DFT (r2SCAN) gives interstitial oxygen in amorphous InGaZnO4 quenched at 270 K/ps (at a site where it rests at charge 0 as a peroxide ion, with O bonded to Ga at 2.10 Å, In at 2.19 Å, Ga at 2.28 Å, and O bonded to In at 2.22 Å, In at 2.24 Å) (remark: a learned potential made the glass; not checked against measurements, and a related check on crystals missed; a single hole may be bound too weakly; one site in one model; includes a lasting rearrangement of the glass) an acceptor level (0/1−) below E_c of 1.11 eV, a double acceptor level (1−/2−) below E_c of 0.96 eV, an acceptor ionization energy (0/1−) of 0.37 eV and a double acceptor level (1−/2−) above E_v of 0.52 eV.
rev-vdW-DF2//r²SCAN+rVV10 predicts that the etch step (*NH)3SiF + HCl(g) → (*NH)2SiClF + *NH2 (HCl breaking the Si-N back bond; NH in place of three of the site's O neighbours) on silanol-terminated alpha-cristobalite SiO2 (101) surface, 4.9 OH nm⁻², all single silanols (1.63 nm^2 surface supercell) (remark: not checked against measurements) has an energy of adsorption before the reaction step (negative if bound) of -0.47 eV, a ΔE from the separated reactants to the product of 0.24 eV and an E_rxn at the lowest-energy site found, separated reactants → product of -0.13 eV.
r²SCAN+rVV10 predicts that P42/nmc-phase HfO2 (tetragonal) (ε_xx = ε_yy = -1% referred to the polar phase's (001) plane, this phase's own lowest-energy orientation) has a mean Born dynamical charge of Hf of 5.28 e and a mean Born dynamical charge of O of -2.64 e.
DFT-PBEsol gives O on N's site in a stack of orthorhombic Hf0.5Zr0.5O2 between TiN(111) electrodes (1.2 Å inside the electrode from interface 1, at a site bonded to 6 Ti, 6.3×10¹³ per cm²) (remark: one site in one model; the oxide holds a little charge at the Fermi level; only its sign was checked against measurements) an electron Schottky barrier shift (positive if the effective work function rises) of 0.01 eV.
detailed balance with unit sticking on r²SCAN+rVV10//rev-vdW-DF2 predicts that the (CH3)3CNH2/Ru(0001) adsorption system (remark: the same calculation in rev-vdW-DF2 missed its lab check on binding energies) has a log10 of the desorption rate constant in s⁻¹ at 200 °C of 0.2, a log10 of the desorption rate constant in s⁻¹ at 300 °C of 3.1 and a log10 of the desorption rate constant in s⁻¹ at 400 °C of 5.1.
transition-state theory on PBEsol with r²SCAN+rVV10's prefactor gives a single Ru adatom on Mo(110) with Cu in a quarter of its top layer (remark: not checked against measurements; the added element's arrangement is assumed) a Γ_hop per path in the easiest direction at 25 °C of 2.1e-05 s⁻¹, a Γ_hop per path in the easiest direction at 100 °C of 0.053 s⁻¹, a Γ_hop per path in the easiest direction at 250 °C of 400 s⁻¹ and a Γ_hop per path in the easiest direction at 400 °C of 56000 s⁻¹.
PBEsol on rescaled r²SCAN geometries predicts that an isolated [110] wire in vacuum, 1.15 nm in diameter, of NiAl (space group Pm-3m) (36-atom Al18Ni18 repeat unit, axial transport at 300 K) (remark: not checked against measurements; functionals differ widely on its moments; its moments gain little, and may vanish with more k-points) has a ballistic conductance G_b with E_F shifted by -0.2 eV of 10.1 G₀, a ballistic conductance G_b with E_F shifted by -0.1 eV of 12.4 G₀, a ballistic conductance G_b with E_F shifted by +0.1 eV of 9.70 G₀ and a ballistic conductance G_b with E_F shifted by +0.2 eV of 10.2 G₀.
DFT (r2SCAN) predicts that Nd-doped wurtzite AlN with Nd on 16.7% of cation sites (σ = 0, Al40Nd8N48 SQS (one configuration), homogeneous P reversal, wurtzite → h-BN-like → inverted wurtzite) (remark: not checked against measurements) has an energy barrier to polarisation reversal, ΔE_b of 308.1 meV per formula unit, an energy difference between the reversed and initial states at fixed dopant positions of 10.2 meV per formula unit and a half of the polarisation reversal 2P_s along the c-axis of 121.6 μC/cm2.
ωB97M-V//ωB97X-D3(BJ) predicts that the gas-phase dissociative ionization e⁻ + InMe2F → InMe2 + F⁺ + 2 e⁻ (remark: not checked against measurements) has a thermochemical threshold E_th(0 K) of 22.66 eV.
HSE06 (relaxed in HSE06) + transition-state theory with r²SCAN prefactors predicts that interstitial H in amorphous In-Ga-Zn oxide (In:Ga:Zn = 3:2:1) (174-atom sample no. 4) (remark: a learned potential made the glass; the activation energy is too high, to judge by measurements) has an activation energy E_a for diffusion of the defect with charge +1 between 100 and 400 °C of 1.14 eV and a log₁₀(D₀ / cm² s⁻¹) for charge state +1, 100–400 °C of -2.2.
r²SCAN+rVV10 gives a short-circuited Ru(0001)/Hf0.5Zr0.5O2(111)/Ru(0001) capacitor with a polar Pca2_1 film (6 cation planes thick, ordered alloy, hcp Ru strained to fit the film, abrupt single-domain model, polarization counted from cubic fluorite, polarized from bottom to top, with one O vacancy just under cation plane 2 from the bottom (by its place in the cubic fluorite), on a site that is fourfold in the bulk, one per 45 Å², neutral cell, planes counted from the interface that the polarization points away from) (remark: not checked against measurements) an electronic density of states D(E_F) in cation layer 1 of 0.086 per eV per cation, an electronic density of states D(E_F) in cation layer 2 of 0.0095 per eV per cation, an electronic density of states D(E_F) in cation layer 3 of 0.00048 per eV per cation, an electronic density of states D(E_F) in cation layer 4 of 0.00041 per eV per cation, an electronic density of states D(E_F) in cation layer 5 of 0.0073 per eV per cation and an electronic density of states D(E_F) in cation layer 6 of 0.13 per eV per cation.
r²SCAN+rVV10 predicts that a B atom (bonded to 3 F, and to N of the surface) of intact adsorbed BF3 on NH2/NH3-terminated AlN(0001) (3:1, one adsorbate on each top Al atom) (adsorbed at a surface density of 1.00 × 10¹⁴ per cm²) (remark: the slab has an unscreened polarization field) has a B-F bond distance of 1.39 Å, a B(adsorbate)-N(surface) bond distance of 1.61 Å and a Δz above the uppermost heavy atom of the adsorbate-free surface of 1.6 Å.
PBE0-D3(BJ)//ωB97X-D3(BJ) gives the gas-phase ion-pair formation e⁻ + i-C3F7OCH3 → CH3OC(CF3)2⁺ + F⁻ + e⁻ (parent molecule: heptafluoroisopropyl methyl ether) (remark: not checked against measurements) a thermochemical threshold E_th(0 K) of 9.52 eV.
HSE06 on r²SCAN geometries gives an O atom (neighbours Ga at 1.94 Å (which has 4 O), Ga at 2.00 Å (4 O), Ga at 2.01 Å (4 O); 1.81 Å from the defect) at an O vacancy (charge +1; the missing O was bonded to 3 Ga; nearest metals Ga at 1.8 Å, Ga at 2.0 Å, Ga at 2.2 Å, Zn at 2.9 Å and Ga at 2.9 Å) in a-In–Ga–Zn–O with cation ratio In:Ga:Zn = 1:4:1 (remark: a learned potential made the glass; it may ionize in a larger cell; this form is never the stable one in HSE06) a s-projected atomic spin population (PAW sphere) of 0.013 electrons and a p-projected spin density integrated over the atomic PAW sphere of 0.024 electrons.
HISS predicts that V_O in a-In-Ga-O (In:Ga = 1:2) (E_F at the CBM, referenced to ½O2) (remark: a learned potential made the glass; not checked against measurements) has a standard deviation over samples of the lowest formation energy plus long-range migration barrier, charge +2 of 0.27 eV.
r²SCAN+rVV10//rev-vdW-DF2 predicts that the reaction IrCp(CO)2(g) + 1/2 HCHO(g) → Ir(s) + CpH(g) + 5/2 CO(g) (remark: this method missed its lab check, putting depositions too far uphill) has a ΔE_rxn (electronic) of 1.51 eV, a free energy change of the reaction at 200 °C, 1 bar of each gas of 0.00 eV, a free energy change of the reaction at 300 °C, 1 bar of each gas of -0.28 eV and a free energy change of the reaction at 400 °C, 1 bar of each gas of -0.57 eV.
r²SCAN with HSE06 band edges predicts that a cerium-for-magnesium substitution in periclase (MgO) (remark: an unsure finite-size correction; not checked against measurements) has a zero-phonon line for hole capture in charge state +1 of 3.29 eV, a lattice relaxation energy for hole capture by the +1 charge state of 0.97 eV, a mean phonon energy of the q → q + 1 hole-capture transition with q = +1 of 84 meV, a S (Huang–Rhys, lower bound) for h⁺ capture at q = +1 of 11.5, a classical NMP hole-capture barrier (initial charge state +1) of 1.39 eV and an emission bandwidth at 300 K for hole capture by a center of charge +1 of 0.70 eV.
scalar-relativistic r²SCAN predicts that a two-atom system of uncharged Mn and Cd in free space (lowest state found, referenced to the free atoms) (remark: not checked against measurements) has a two-body interaction energy at 2.2 Å separation of 1.238 eV, a two-body interaction energy at 2.4 Å separation of 0.555 eV, a two-body interaction energy at 2.6 Å separation of 0.153 eV, a two-body interaction energy at 2.8 Å separation of -0.039 eV and a two-body interaction energy at 3 Å separation of -0.121 eV.
ωB97M-V//r²SCAN+rVV10 predicts that C2H4 adsorbed on Si(100)-(2×1), with one NH2 and one H on each dimer, and every NH2 on the same side of the row (coverage 0.85 per nm², intact) (remark: not checked against measurements; at best metastable, as a reacted form is lower in r2SCAN+rVV10) has an E_slab+ads − E_slab − E_ads,free of -0.22 eV.
scalar-relativistic Hartree-Fock predicts that a two-atom system of uncharged Rh and Pb in free space (lowest state found, referenced to the free atoms) (remark: not checked against measurements) has a two-body interaction energy at 0.4 Å separation of 8248.3 eV, a two-body interaction energy at 0.45 Å separation of 5763.0 eV, a two-body interaction energy at 0.5 Å separation of 4153.6 eV, a two-body interaction energy at 0.6 Å separation of 2317.2 eV, a two-body interaction energy at 0.7 Å separation of 1343.7 eV and a two-body interaction energy at 0.8 Å separation of 796.5 eV.
HSE06 (relaxed in HSE06) gives an O vacancy in amorphous Ga-Zn oxide (Ga:Zn = 1:2) (mean over sites) (remark: a learned potential made the glass; not checked against measurements; the RPA puts such levels lower in energy) a transition level (2+/0) below E_c of 0.28 eV, a +2/0 defect level depth below the conduction band edge (positive = below E_C), after any hop to a lower-energy site in each charge state of 0.17 eV and an ε(+2/0) below the CBM, with both charge states at the same site of 0.45 eV.
PBE0-D3(BJ)//ωB97X-D3(BJ) gives the vapor-phase ligand metathesis of GaF3 with AlH3 giving GaHF2 and AlH2F (remark: not checked against measurements) an enthalpy of the singlet transition state for step 2 of 2 relative to the separated reactants at 298 K of -178.5 kJ mol⁻¹.
PBE0-D3(BJ) predicts that gaseous YCl2(NEt2) has a dipole moment of 4.34 D, a HOMO level of -6.37 eV, a theoretical frontier orbital energy gap of 4.58 eV, a zero-point energy (ZPE) of 365.8 kJ mol⁻¹, an absolute entropy at 298 K (standard state) of 469 J/(mol K) and a harmonic wavenumber of the strongest infrared band of 2963 cm-1.
RPBE + dilute-defect thermodynamics predicts that RhAl (space group Pm-3m) (Rh-rich by 0.2 at.%) (remark: the same calculation in r2SCAN missed its lab check on diffusion in compounds; a lower path may exist) has an effective activation energy for diffusion via the Al interstitial at 300 °C (formation + migration) of 8.11 eV.
harmonic transition-state theory on optB88-vdW//rev-vdW-DF2 gives the reaction Ni(EtCp)* → Ni* + (EtCp)* on Ni-terminated δ-Ni2Si(100) (axes b < a < c) (remark: the same calculation in rev-vdW-DF2 missed its lab check on barriers) a log10(k_1/s⁻¹), forward step, T = 200 °C of 5.8, a log10(k_1/s⁻¹), forward step, T = 300 °C of 7.1, a log10(k_1/s⁻¹), forward step, T = 400 °C of 8.0 and a log10 of the reverse rate constant in s⁻¹ at 300 °C, per site at unit coverages of 9.2.
ωB97M-V//ωB97X-D3(BJ) predicts that the gas-phase reaction Hf(CH3)2Cp2 + cyclo[NHSiH2NHSiH2] → Hf(NHSiH2NHSiH2(cyclo[CHCHCHCHCH]))(CH3)2Cp (second reactant: a molecular model of a silazane ring of two Si; surface modeled: silicon nitride) (remark: not checked against measurements; another of the model's groups binds in the highest saddle, which may lie too low; a structure keeps a stray imaginary mode; part of the path wasn't followed, so the barrier may be higher) has a 298 K activation enthalpy for the singlet channel measured from the separated-reactant asymptote of 88.2 kJ mol⁻¹.
HSE06 on r²SCAN geometries gives the Si vacancy at the Si core of the Frank partial of vacancy type in SiC (space group P63mc) (polytype 4H, Burgers vector b = 1/4[0001], line sense ⟨11-20⟩, fault lying in (0001), best core structure located, defects 12.3 Å apart along the core) (remark: not checked against measurements; a neighbour fills the vacancy at the core or in the bulk) a (+1/-1) transition level above the bulk valence band maximum for the defect in bulk material of 2.05 eV, a (-1/-2) transition level above the bulk valence band maximum for the defect in bulk material of 2.41 eV and a (-2/-3) transition level above the bulk valence band maximum for the defect in bulk material of 2.68 eV.
ωB97X-D3(BJ) predicts that the reactant complex of the gas-phase oxidative addition PtCl2(CO)2 + H2O → PtH(OH)Cl2(CO)2 (singlet) has an entropy relative to the separated reactants at 298 K and 1 bar of -108.7 J/(mol K) and a sum of Hirshfeld charges on the atoms of the first reactant of 0.02 e.
PBE0-D3(BJ) on r²SCAN+rVV10 geometries predicts that the reaction Si-C + H2 → Si-H + H-C of one molecule with one Si-C bond in amorphous Si36N22C28H54 (SiCN:H, [H] = 39 at.%) (one typical site, d(Si–C) = 1.85 Å, ∠Si–C–X = 106°, 110° and 116° to this bond, attacked Si coordination 1 H + 1 N + 2 C, leaving C coordination 1 H + 3 Si) (remark: the same calculation in r2SCAN+rVV10 missed its lab check on reaction energies; the glass is a bond-switching model) has a reaction energy ΔE referenced to the isolated molecule and the bare glass, negative if favorable of 1.46 eV.
DFT (r2SCAN) predicts that an In atom (bonded to 5 O and 1 H; to 6 O without the defect; 2.05 Å from the defect) at an O vacancy holding one H (charge +1; as H on metal; the missing O was bonded to 3 In and 1 Zn; nearest metals Zn at 1.8 Å, In at 2.2 Å, In at 2.3 Å, In at 2.5 Å and In at 3.6 Å) in a-In–Ga–Zn–O with cation ratio In:Ga:Zn = 5:1:3 (remark: not checked against measurements; a learned potential made the glass; without the cell's charged background, about 0.2 eV higher per unit of positive charge; with the core hole its sign may differ) has an initial-state In 1s binding energy relative to the average for indium in the defect-free film of -0.10 eV and an In 1s binding energy shift in the initial-state approximation, relative to the same atom without the defect of 0.45 eV.
ωB97M-V//ωB97X-D3(BJ) predicts that the gas-phase dissociation Ga(O2CH)2⁻ (rearranged) → Ga(O2CH) + O2CH⁻ (remark: not checked against measurements) has a ΔE_diss(0 K) of 1.51 eV.
DFT-PBEsol gives hydrogen atoms inserted at random interstitial positions in Al3Sc (space group Pm-3m) (concentration of 5.8 per 100 lattice sites, initially placed at the site identified by a DFT search) (remark: the interstitials may not be on their most stable site) a root-mean-square displacement of atoms from their ideal lattice positions of 0.06 Å, a largest principal strain against the perfect crystal at equal volume (in any cell, uncertain by up to 2 points) of 0.1 %, an average number of Al neighbors per interstitial atom of 2.1 and an average number of Sc neighbors per interstitial atom of 2.